Q: What does DD-RSH-CAM give for an indium substitutional on carbon (In_C) in Si2CN4 (Aea2) (remark: this method missed its lab check on levels)?
A: The zero phonon line (electron capture at charge 0) is 4.72 eV, the relaxation energy (electron capture at charge 0) is 1.19 eV, the emission peak if radiative (electron capture at charge 0) is 3.52 eV and the emission width at 300 K (electron capture at charge 0) is 0.74 eV.

Task: estimate the DD-RSH-CAM result for an interstitial tungsten atom (W_i) in MgZn7Se8 (F-43m) (chemically ordered alloy) (remark: a lower state may be missing; this method missed its lab check on levels).
Answer: zero phonon line (electron capture at charge +3) 1.94 eV, relaxation energy (electron capture at charge +3) 0.30 eV, mean phonon energy (electron capture at charge +3) 23 meV, lower bound on the Huang Rhys factor (electron capture at charge +3) 13.1, classical barrier to nonradiative capture (electron capture at charge +3) 2.20 eV and emission peak if radiative (electron capture at charge +3) 1.64 eV

Task: estimate the r²SCAN with HSE06 band edges result for a cobalt substitutional on lead (Co_Pb) in PbZrO3 (Pbam) (4g Wyckoff position, first coordination shell of 4 oxygen atoms at an average distance of 2.50 Å) (remark: this method missed its lab check on levels).
Answer: zero phonon line (electron capture at charge +1) 2.26 eV, relaxation energy (electron capture at charge +1) 0.89 eV, mean phonon energy (electron capture at charge +1) 59 meV, lower bound on the Huang Rhys factor (electron capture at charge +1) 15.1, classical barrier to nonradiative capture (electron capture at charge +1) 0.53 eV and emission width at 300 K (electron capture at charge +1) 0.60 eV

Q: What does HSE06 give for a platinum substitutional on indium (Pt_In) in InAlP2 (P-4m2)?
A: The zero phonon line (electron capture at charge 0) is 1.21 eV, the relaxation energy (electron capture at charge 0) is 0.19 eV, the mean phonon energy (electron capture at charge 0) is 37 meV, the lower bound on the Huang Rhys factor (electron capture at charge 0) is 5.3, the classical barrier to nonradiative capture (electron capture at charge 0) is 1.35 eV and the emission peak if radiative (electron capture at charge 0) is 1.02 eV.

Task: estimate the DD-RSH-CAM result for a bismuth substitutional on tungsten (Bi_W) in WO3 (P21/c) (remark: this method missed its lab check on levels).
Answer: zero phonon line (electron capture at charge 0) 2.17 eV, relaxation energy (electron capture at charge 0) 1.56 eV, mean phonon energy (electron capture at charge 0) 57 meV, lower bound on the Huang Rhys factor (electron capture at charge 0) 27.7 and classical barrier to nonradiative capture (electron capture at charge 0) 0.06 eV

Q: What does r²SCAN with HSE06 band edges give for a palladium substitutional on gallium (Pd_Ga) in GaAl3P4 (P-43m) (chemically ordered alloy)?
A: The zero phonon line (electron capture at charge 0) is 1.16 eV, the relaxation energy (electron capture at charge 0) is 0.18 eV, the mean phonon energy (electron capture at charge 0) is 38 meV, the lower bound on the Huang Rhys factor (electron capture at charge 0) is 4.8, the classical barrier to nonradiative capture (electron capture at charge 0) is 1.32 eV and the emission width at 300 K (electron capture at charge 0) is 0.25 eV.

Task: estimate the DD-RSH-CAM result for interstitial N in Ga3AlP4 (P-43m) (an ordered alloy) (remark: a lower state may be missing; this method missed its lab check on levels).
Answer: zero phonon line (hole capture at charge -1) 1.37 eV, relaxation energy (hole capture at charge -1) 0.51 eV, mean phonon energy (hole capture at charge -1) 52 meV, lower bound on the Huang Rhys factor (hole capture at charge -1) 9.8, classical barrier to nonradiative capture (hole capture at charge -1) 0.35 eV and emission peak if radiative (hole capture at charge -1) 0.85 eV

Task: estimate the r²SCAN with HSE06 band edges + a polaron self-interaction correction result for Li on Al's site in ScAl7N8 (Cm) (an ordered alloy, on the 2a site with 4 N neighbours at a mean 1.91 Å) (remark: a lower state may be missing).
Answer: zero phonon line (electron capture at charge -1) 3.35 eV, relaxation energy (electron capture at charge -1) 0.63 eV, mean phonon energy (electron capture at charge -1) 72 meV, lower bound on the Huang Rhys factor (electron capture at charge -1) 8.7, classical barrier to nonradiative capture (electron capture at charge -1) 2.93 eV and emission width at 300 K (electron capture at charge -1) 0.54 eV

Task: estimate the r²SCAN with HSE06 band edges result for a niobium substitutional on beryllium (Nb_Be) in bromellite (BeO) (remark: an unsure finite-size correction).
Answer: zero phonon line (electron capture at charge +2) 5.74 eV, relaxation energy (electron capture at charge +2) 1.21 eV, mean phonon energy (electron capture at charge +2) 109 meV, lower bound on the Huang Rhys factor (electron capture at charge +2) 11.1, classical barrier to nonradiative capture (electron capture at charge +2) 4.24 eV and emission width at 300 K (electron capture at charge +2) 0.87 eV

Q: What does HSE06 give for an iron substitutional on titanium (Fe_Ti) in rhombohedral BaTiO3 (R3m) (remark: this method missed its lab check on levels)?
A: The zero phonon line (hole capture at charge -2) is 2.80 eV, the relaxation energy (hole capture at charge -2) is 0.98 eV, the mean phonon energy (hole capture at charge -2) is 78 meV, the lower bound on the Huang Rhys factor (hole capture at charge -2) is 12.6, the classical barrier to nonradiative capture (hole capture at charge -2) is 0.85 eV and the emission peak if radiative (hole capture at charge -2) is 1.82 eV.

Task: estimate the r²SCAN+rVV10 with HSE06 band edges result for a rhenium substitutional on bismuth (Re_Bi) in BiSbTe3 (P2/m) (chemically ordered alloy) (remark: an unsure finite-size correction; a charge may not be stable; this method missed its lab check on levels).
Answer: zero phonon line (hole capture at charge 0) 0.44 eV, relaxation energy (hole capture at charge 0) 0.08 eV and emission width at 300 K (hole capture at charge 0) 0.15 eV

Q: What does HSE06 give for a palladium substitutional on silicon (Pd_Si) in zircon (ZrSiO4)?
A: The zero phonon line (hole capture at charge -2) is 3.41 eV, the relaxation energy (hole capture at charge -2) is 1.01 eV, the mean phonon energy (hole capture at charge -2) is 70 meV, the lower bound on the Huang Rhys factor (hole capture at charge -2) is 14.3, the classical barrier to nonradiative capture (hole capture at charge -2) is 1.43 eV and the emission peak if radiative (hole capture at charge -2) is 2.40 eV.

Q: What does DD-RSH-CAM give for a strontium substitutional on tin (Sr_Sn) in Zn2SnO4 (P4122)?
A: The zero phonon line (hole capture at charge -1) is 2.45 eV, the relaxation energy (hole capture at charge -1) is 1.18 eV, the mean phonon energy (hole capture at charge -1) is 46 meV, the lower bound on the Huang Rhys factor (hole capture at charge -1) is 25.6, the classical barrier to nonradiative capture (hole capture at charge -1) is 0.35 eV and the emission peak if radiative (hole capture at charge -1) is 1.28 eV.

Q: What does r²SCAN+rVV10 with HSE06 band edges give for a molybdenum substitutional on aluminum (Mo_Al) in AlSb?
A: The zero phonon line (electron capture at charge +1) is 0.94 eV.

Q: What does HSE06 give for an interstitial iron atom (Fe_i) in ZnTe (remark: a lower state may be missing; a charge may not be stable; the guest may have taken a host atom's site; this method missed its lab check on levels)?
A: The zero phonon line (hole capture at charge 0) is 1.91 eV, the relaxation energy (hole capture at charge 0) is 0.56 eV, the emission peak if radiative (hole capture at charge 0) is 1.35 eV and the emission width at 300 K (hole capture at charge 0) is 0.40 eV.

Task: estimate the r²SCAN+rVV10 with HSE06 band edges result for a silicon substitutional on selenium (Si_Se) in Ge4Se3S (P-1) (ordered-alloy cell, site 2i, Ge coordination number 3, mean interatomic distance to these Ge atoms 2.57 Å).
Answer: zero phonon line (electron capture at charge +2) 0.85 eV

Task: estimate the r²SCAN+rVV10 with HSE06 band edges result for an interstitial tungsten atom (W_i) in orthorhombic MoO3 (remark: a lower state may be missing; an unsure finite-size correction; a charge may not be stable).
Answer: zero phonon line (hole capture at charge +4) 1.66 eV, relaxation energy (hole capture at charge +4) 0.44 eV, mean phonon energy (hole capture at charge +4) 75 meV, lower bound on the Huang Rhys factor (hole capture at charge +4) 5.8, classical barrier to nonradiative capture (hole capture at charge +4) 0.85 eV and emission width at 300 K (hole capture at charge +4) 0.45 eV

Q: What does r²SCAN+rVV10 with HSE06 band edges give for an interstitial chlorine atom (Cl_i) in Al2SbAs (P-4m2) (chemically ordered alloy) (remark: a lower state may be missing)?
A: The zero phonon line (electron capture at charge 0) is 1.06 eV and the relaxation energy (electron capture at charge 0) is 1.46 eV.

Task: estimate the HSE06 result for a tungsten substitutional on magnesium (W_Mg) in MgZnO2 (Pmc21) (chemically ordered alloy).
Answer: zero phonon line (electron capture at charge +3) 1.96 eV, relaxation energy (electron capture at charge +3) 1.18 eV, mean phonon energy (electron capture at charge +3) 78 meV, lower bound on the Huang Rhys factor (electron capture at charge +3) 15.0, classical barrier to nonradiative capture (electron capture at charge +3) 0.13 eV and emission peak if radiative (electron capture at charge +3) 0.78 eV

Q: What does r²SCAN+rVV10 with HSE06 band edges give for a vanadium substitutional on molybdenum in 2H-MoTe2 (remark: this method missed its lab check on levels)?
A: The zero phonon line (electron capture at charge 0) is 0.83 eV, the relaxation energy (electron capture at charge 0) is 0.04 eV and the emission width at 300 K (electron capture at charge 0) is 0.11 eV.

Task: estimate the r²SCAN with HSE06 band edges + a polaron self-interaction correction result for erbium at the germanium position in tetragonal germania (remark: this method missed its lab check on levels).
Answer: zero phonon line (electron capture at charge 0) 3.01 eV, relaxation energy (electron capture at charge 0) 1.14 eV, mean phonon energy (electron capture at charge 0) 61 meV, lower bound on the Huang Rhys factor (electron capture at charge 0) 18.7, classical barrier to nonradiative capture (electron capture at charge 0) 0.77 eV and emission width at 300 K (electron capture at charge 0) 0.68 eV

Q: What does HSE06 give for a niobium substitutional on magnesium (Nb_Mg) in MgZnSe2 (P-4m2) (chemically ordered alloy)?
A: The zero phonon line (electron capture at charge +2) is 2.14 eV, the relaxation energy (electron capture at charge +2) is 0.40 eV, the mean phonon energy (electron capture at charge +2) is 28 meV, the lower bound on the Huang Rhys factor (electron capture at charge +2) is 14.6, the classical barrier to nonradiative capture (electron capture at charge +2) is 1.86 eV and the emission peak if radiative (electron capture at charge +2) is 1.73 eV.

Q: What does DD-RSH-CAM give for P on Ga's site in luzonite Ga3AlAs4 (P-43m) (an ordered alloy)?
A: The zero phonon line (hole capture at charge 0) is 1.10 eV, the relaxation energy (hole capture at charge 0) is 0.15 eV, the mean phonon energy (hole capture at charge 0) is 29 meV, the lower bound on the Huang Rhys factor (hole capture at charge 0) is 5.3, the classical barrier to nonradiative capture (hole capture at charge 0) is 1.49 eV and the emission peak if radiative (hole capture at charge 0) is 0.95 eV.

Q: What does DD-RSH-CAM give for an interstitial titanium atom (Ti_i) in hafnon (HfSiO4) (remark: a lower state may be missing; this method missed its lab check on levels)?
A: The zero phonon line (hole capture at charge +2) is 4.48 eV, the relaxation energy (hole capture at charge +2) is 1.17 eV, the mean phonon energy (hole capture at charge +2) is 81 meV, the lower bound on the Huang Rhys factor (hole capture at charge +2) is 14.6, the classical barrier to nonradiative capture (hole capture at charge +2) is 2.32 eV and the emission peak if radiative (hole capture at charge +2) is 3.30 eV.